Simulation summary

YAgSe2 (space group P212121), (001) surface, 20.4 Å film | GGA-PBEsol | ionization potential 5.74 eV
Sr2SbBr, (001)-cut slab, approx. thickness: 10 Å, orientation: {100} (parent cubic basis) | r²SCAN | ionization potential 3.95 eV
(0 1 0)-oriented Ba2SiO2S2 surface (space group P2_1/m), 15.1 Å thick film | MS-PBEl | ionization potential 5.39 eV
(0 0 1)-oriented LiScSi2O6 clinopyroxene surface (space group C2/c), 5.0 Å thick film | MS-PBEl | ionization potential 6.14 eV
PbCdI4 (space group C2/m), freestanding sheet, 2-layer stack | HSE06+D3 | ionization potential 6.65 eV
Zn2SeTe (space group Cm), (010) surface, 4.1 Å film | HISS | ionization potential 6.44 eV
CdInSbSe, (11-20)-cut slab, thickness t ≈ 9 Å (ordered-cell indices), Bi substitution at the outermost Sb sites | HSE | ionization potential 5.17 eV
(11-20)-oriented AlB3As4 surface (space group R3m), 3.5 Å thick film | GGA-PBEsol | ionization potential 5.51 eV
(0 0 1)-oriented barium tin oxide surface (space group C2/c), 11.0 Å thick film | BLYP | ionization potential 4.04 eV [observed: BaSnO3 (Pm-3m): ionisation energy 7.01 eV]
(11-20)-oriented ordered Ba0.5Sr0.5Te surface (space group R-3m), 9.6 Å thick film | GGA-PBEsol | ionization potential 4.15 eV
(1 1 0)-oriented half-Heusler lithium zinc arsenide surface (space group F-43m), 4.2 Å thick film | GGA-PBEsol | ionization potential 4.10 eV
(1 0 0)-oriented K4AgCl5 surface (space group I4), 9.5 Å thick film | HSE | ionization potential 6.14 eV
(0 0 1)-oriented monoclinic iron(III) arsenate surface (space group P2_1/c), 11.0 Å thick film | r2SCAN+rVV10 (remark: not the ground state) | ionization potential 6.73 eV
(11-20)-oriented K4ZnSb2 surface (space group R-3m), 5.9 Å thick film | GGA-PBEsol | ionization potential 2.36 eV
(0 1 0)-oriented Bi2InS4I surface (space group C2/m), 5.9 Å thick film | DFT-LDA | ionization potential 5.48 eV
(1 0 0)-oriented Sr2Cu2ZnO2S2 surface (space group I4/mmm), 6.0 Å thick film | GGA-PBEsol | ionization potential 3.82 eV
(0 1 0)-oriented Mn3ReO6 surface (space group P2_1/c), 10.5 Å thick film | r2SCAN+rVV10 (remark: not the ground state; doubtful) | ionization potential 5.09 eV
(0 0 1)-oriented K2PuCl6 surface (space group C2/m), 12.0 Å thick film | LDA+U (remark: doubtful: the cells may differ in a second way, such as a distortion that only some of them made, so their differences needn't come from the stated change) | ionization potential 7.32 eV
(0 1 0)-oriented Ca2VO4 surface (space group Pbam), 13.7 Å thick film | HSE | ionization potential 4.28 eV
MgCdZnTe3, (010)-cut slab, ca. 9 Å thick, in the ordered crystal's own setting | vdW-DF-C09 | ionization potential 5.45 eV
(1 1 0)-oriented potassium fluoride surface (space group Pm-3m), 13.5 Å thick film | WC | ionization potential 5.21 eV [observed: KF (Fm-3m): ionisation energy 10.44 eV (photoelectric threshold)]
CaCuSb (space group P63/mmc), (11-20) surface, 6.6 Å film | r²SCAN | ionization potential 4.29 eV
(0 1 0)-oriented rubidium metavanadate surface (space group Pbcm), 17.0 Å thick film | GGA-PBEsol | ionization potential 6.21 eV
(11-20)-oriented dirubidium oxide surface (space group R-3m), 4.2 Å thick film | AM05 (remark: doubtful: the cells may differ in a second way, such as a distortion that only some of them made, so their differences needn't come from the stated change) | ionization potential 1.05 eV
ordered PtS0.5Se1.5, freestanding sheet | HSE (remark: doubtful) | ionization potential 6.41 eV
aluminium monoselenide (space group P6_3mc), freestanding sheet, 2-layer stack | rev-vdW-DF2 | ionization potential 5.78 eV
(11-20)-oriented ZnAlSbTe surface (space group R3m), 6.5 Å thick film | HSE12 | ionization potential 5.66 eV
Bi2Sb4STe8 (space group Cm), freestanding sheet, 1L | HSE06+D3 | ionization potential 5.32 eV
MgS (space group P63mc), (10-10) surface, 10.4 Å film | GGA-PBEsol | ionization potential 4.37 eV
(1 0 0)-oriented ordered GaP0.6As0.4 surface (space group C2), 8.7 Å thick film | HSE06@PBE | ionization potential 5.09 eV
K2NaGaAs2, (010)-cut slab, t ≈ 7 Å, outermost K atoms replaced with Cs | TASK | ionization potential 0.89 eV
(1 0 0)-oriented ordered Cs0.2Rb0.8Br surface (space group Immm), 9.8 Å thick film | SCAN+rVV10 | ionization potential 5.70 eV